{"formula": "gaseous SiF(NMe2)", "case": "name: (dimethylamido)fluorosilicon", "xc": "binary-encounter-Bethe (BEB) theory on Hartree-Fock orbitals with an ωB97M-V threshold", "remark": "not checked against measurements", "total electron impact ionisation cross-section at 70 eV [Å²]": 11.0, "total electron impact ionisation cross-section at 100 eV [Å²]": 10.9, "total electron impact ionisation cross-section at 200 eV [Å²]": 8.85, "total electron impact ionisation cross-section at 500 eV [Å²]": 5.29, "total electron impact ionisation cross-section at 1000 eV [Å²]": 3.23}
{"formula": "gaseous WHCl", "case": "name: chlorohydridotungsten", "xc": "binary-encounter-Bethe (BEB) theory on Hartree-Fock orbitals with an ωB97M-V threshold", "remark": "not checked against measurements; Hartree-Fock's electronic state may differ from DFT's", "total electron impact ionisation cross-section at 70 eV [Å²]": 9.45, "total electron impact ionisation cross-section at 100 eV [Å²]": 8.95, "total electron impact ionisation cross-section at 200 eV [Å²]": 6.88, "total electron impact ionisation cross-section at 500 eV [Å²]": 3.95, "total electron impact ionisation cross-section at 1000 eV [Å²]": 2.38}
{"formula": "gaseous Mo(NtBu)F2", "case": "name: (tert-butylimido)difluoromolybdenum", "xc": "binary-encounter-Bethe (BEB) theory on Hartree-Fock orbitals with an ωB97M-V threshold", "remark": "not checked against measurements; Hartree-Fock's electronic state may differ from DFT's", "total electron impact ionisation cross-section at 70 eV [Å²]": 17.0, "total electron impact ionisation cross-section at 100 eV [Å²]": 17.2, "total electron impact ionisation cross-section at 200 eV [Å²]": 14.4, "total electron impact ionisation cross-section at 500 eV [Å²]": 8.88, "total electron impact ionisation cross-section at 1000 eV [Å²]": 5.49}
{"formula": "gaseous YOF", "case": "name: fluorooxoyttrium", "xc": "binary-encounter-Bethe (BEB) theory on Hartree-Fock orbitals with an ωB97M-V threshold", "remark": "not checked against measurements; Hartree-Fock's electronic state may differ from DFT's", "total electron impact ionisation cross-section at 70 eV [Å²]": 7.97, "total electron impact ionisation cross-section at 100 eV [Å²]": 7.98, "total electron impact ionisation cross-section at 200 eV [Å²]": 6.69, "total electron impact ionisation cross-section at 500 eV [Å²]": 4.12, "total electron impact ionisation cross-section at 1000 eV [Å²]": 2.55}
{"formula": "gaseous phenol", "xc": "binary-encounter-Bethe (BEB) theory on Hartree-Fock orbitals with an ωB97M-V threshold", "remark": "not checked against measurements", "total electron impact ionisation cross-section at 70 eV [Å²]": 13.9, "total electron impact ionisation cross-section at 100 eV [Å²]": 13.7, "total electron impact ionisation cross-section at 200 eV [Å²]": 11.0, "total electron impact ionisation cross-section at 500 eV [Å²]": 6.55, "total electron impact ionisation cross-section at 1000 eV [Å²]": 3.99}
{"formula": "gaseous As(SH)3", "case": "name: tris(sulfanyl)arsine", "xc": "binary-encounter-Bethe (BEB) theory on Hartree-Fock orbitals with an ωB97M-V threshold", "remark": "not checked against measurements", "total electron impact ionisation cross-section at 70 eV [Å²]": 15.5, "total electron impact ionisation cross-section at 100 eV [Å²]": 14.4, "total electron impact ionisation cross-section at 200 eV [Å²]": 10.7, "total electron impact ionisation cross-section at 500 eV [Å²]": 5.93, "total electron impact ionisation cross-section at 1000 eV [Å²]": 3.51}
{"formula": "gaseous GeMe3(OPh)", "case": "name: trimethyl(phenoxy)germane", "xc": "binary-encounter-Bethe (BEB) theory on Hartree-Fock orbitals with an ωB97M-V threshold", "remark": "not checked against measurements", "total electron impact ionisation cross-section at 70 eV [Å²]": 25.4, "total electron impact ionisation cross-section at 100 eV [Å²]": 24.8, "total electron impact ionisation cross-section at 200 eV [Å²]": 19.7, "total electron impact ionisation cross-section at 500 eV [Å²]": 11.5, "total electron impact ionisation cross-section at 1000 eV [Å²]": 6.98}
{"formula": "gaseous Al(iBu)3", "case": "name: triisobutylaluminium (TIBA)", "xc": "binary-encounter-Bethe (BEB) theory on Hartree-Fock orbitals with an ωB97M-V threshold", "remark": "not checked against measurements", "total electron impact ionisation cross-section at 70 eV [Å²]": 35.5, "total electron impact ionisation cross-section at 100 eV [Å²]": 34.3, "total electron impact ionisation cross-section at 200 eV [Å²]": 26.9, "total electron impact ionisation cross-section at 500 eV [Å²]": 15.6, "total electron impact ionisation cross-section at 1000 eV [Å²]": 9.41}
{"formula": "gaseous InF(OH)", "case": "name: fluoro(hydroxo)indium", "xc": "binary-encounter-Bethe (BEB) theory on Hartree-Fock orbitals with an ωB97M-V threshold", "remark": "not checked against measurements", "total electron impact ionisation cross-section at 70 eV [Å²]": 6.21, "total electron impact ionisation cross-section at 100 eV [Å²]": 6.47, "total electron impact ionisation cross-section at 200 eV [Å²]": 5.79, "total electron impact ionisation cross-section at 500 eV [Å²]": 3.80, "total electron impact ionisation cross-section at 1000 eV [Å²]": 2.42}
{"formula": "gaseous B(OH)2", "case": "name: dihydroxoboron", "xc": "binary-encounter-Bethe (BEB) theory on Hartree-Fock orbitals with an ωB97M-V threshold", "remark": "not checked against measurements", "total electron impact ionisation cross-section at 70 eV [Å²]": 5.08, "total electron impact ionisation cross-section at 100 eV [Å²]": 5.17, "total electron impact ionisation cross-section at 200 eV [Å²]": 4.38, "total electron impact ionisation cross-section at 500 eV [Å²]": 2.72, "total electron impact ionisation cross-section at 1000 eV [Å²]": 1.69}
{"formula": "gaseous SbCl", "case": "name: antimony monochloride", "xc": "binary-encounter-Bethe (BEB) theory on Hartree-Fock orbitals with an ωB97M-V threshold", "remark": "not checked against measurements", "total electron impact ionisation cross-section at 70 eV [Å²]": 8.09, "total electron impact ionisation cross-section at 100 eV [Å²]": 7.42, "total electron impact ionisation cross-section at 200 eV [Å²]": 5.41, "total electron impact ionisation cross-section at 500 eV [Å²]": 2.97, "total electron impact ionisation cross-section at 1000 eV [Å²]": 1.75}
{"formula": "gaseous Mg(SiH3)Cl", "case": "name: chloro(silyl)magnesium", "xc": "binary-encounter-Bethe (BEB) theory on Hartree-Fock orbitals with an ωB97M-V threshold", "remark": "not checked against measurements", "total electron impact ionisation cross-section at 70 eV [Å²]": 10.5, "total electron impact ionisation cross-section at 100 eV [Å²]": 9.68, "total electron impact ionisation cross-section at 200 eV [Å²]": 7.09, "total electron impact ionisation cross-section at 500 eV [Å²]": 3.91, "total electron impact ionisation cross-section at 1000 eV [Å²]": 2.31}